First-principles data

CuInNiSb (P2₁), periodic 2/2 multilayer / DFT (PBE) / volume: 18.0 Å³/atom